First-principles data

1. a-SiO2 (4.1 OH/nm²), surface Si atom (bonded to 4 O; 1.7 Å below the surface's top heavy atom; one of 7 alike): r2SCAN ΔSCF on r2SCAN+rVV10 geometries (remark: its lab check passed, but had no case like this; one small patch, and a learned potential made the glass; the surface is metastable, as it has a lower form) Si 2p3/2 binding energy (referenced to the vacuum level, calibrated to one measured line) 108.88 eV, Si 2p3/2 binding energy shift relative to the substrate peak 0.02 eV, Si 2p3/2 core-level shift excluding final-state screening, relative to the same line of the substrate -0.22 eV, Si 2p3/2 core-level shift from the substrate line (final-state part only) 0.24 eV
2. silicon (100) surface (2×1) whose dimers each carry one hydrogen atom and one NH2 group, with all the groups on the same side of the row, surface Si atom (bonded to H and 2 Si, and to O of the adsorbate; 1.6 Å below the adsorbate-free surface's top heavy atom) beside reacted H2O2 (split into H2O (with no bond to the surface) and O (on Si)), adsorbate coverage of 0.85 per nm²: r2SCAN ΔSCF on r2SCAN+rVV10 geometries (remark: other products may be lower) Si 2p3/2 BE (vs. E_vac of the adsorbate-free surface, one-point calibration to experiment) 104.57 eV, Si 2p3/2 binding energy shift relative to the substrate peak 1.32 eV, Si 2p3/2 core-level shift excluding final-state screening, relative to the same line of the substrate 0.66 eV, Si 2p3/2 core-level shift from the substrate line (final-state part only) 0.66 eV
3. clean Si-Co-Si trilayer-terminated CoSi2(111), surface Si atom (bonded to 3 Co and 3 Si; level with the surface's top heavy atom; one of 9 alike): RPBE ΔSCF on r2SCAN+rVV10 geometries (remark: its lab check passed, but had no case like this) EB(Si 2p3/2) (EF = 0, calibrated to one experimental line) 98.67 eV, Si 2p3/2 binding energy shift relative to the substrate peak -0.82 eV
4. bare (010) surface of NiSi (space group Pnma, b < a and b < c), surface Si atom (bonded to 4 Ni and Si, and to Cl and Mo of the adsorbate; level with the adsorbate-free surface's top heavy atom) beside intact adsorbed MoCl5, adsorbate coverage of 0.89 per nm²: RPBE ΔSCF on r2SCAN+rVV10 geometries (remark: its lab check passed, but had no case like this; the thin slab distorts; the surface is metastable, as it has a lower form; partly dissociated, with a bond stretched by over 18%; at best metastable, as a reacted form is lower) EB(Si 2p3/2) (EF = 0, calibrated to one experimental line) 100.09 eV, Si 2p3/2 binding energy shift relative to the substrate peak 0.41 eV